Simulation summary

GaN, N on the Ga site, charge -2, spin 1, about C1 symmetry, nucleus: Ga with 4 N at 1.93 to 1.96 Å, 5.55 Å from the atom with the most spin by PBEsol on HSE06 geometries (remark: the state is in doubt; the ground state is unsure; the isotropic part lacks core polarization) → Fermi contact term for ⁶⁹Ga 13.5 MHz, b(⁶⁹Ga) (axial hf term, A∥ = a + 2b) 0.70 MHz
manganese at the symmetric [-111] tilt boundary Σ7 (321) of bcc molybdenum, substitutional at Mo site, 1.08 solute atoms/nm² by r²SCAN + Landauer transport (remark: this method missed its lab check on pure metals' clean boundaries; the functionals differ widely on the added resistance; what a magnetic solute adds depends strongly on the functional; the functionals differ on the solute's moment; may not be converged) → impurity-induced excess boundary resistance (resistance × area) 0.070 fΩ m², RA 0.836 fΩ m², electron reflection coefficient R (mean) 49.9 %, Landauer–Büttiker conductance per unit area 0.5970 ×10¹⁵ S/m²
amorphous In-Ga-Zn oxide (In:Ga:Zn = 2:1:2), O atom (bonded to 1 In and 2 Ga; 3.19 Å from the defect) at an O vacancy (charge +2; the missing O was bonded to 2 In and 1 Ga; nearest metals Ga at 2.0 Å, In at 2.4 Å, In at 2.4 Å, Zn at 3.1 Å and Ga at 3.3 Å) by HSE06 on r²SCAN geometries (remark: such values missed their lab check; a learned potential made the glass) → ¹⁷O quadrupolar coupling constant C_Q 5.26 MHz
formation of Rh(CO)₄ and CHF₃ from RhH(CO)₄ and CF₃ via gas-phase abstraction by PW6B95-D3(BJ)//ωB97X-D3(BJ) (remark: the same calculation in ωB97M-V missed its lab check on transition metals' reaction enthalpies) → reaction enthalpy ΔHr (298 K) -162.8 kJ/mol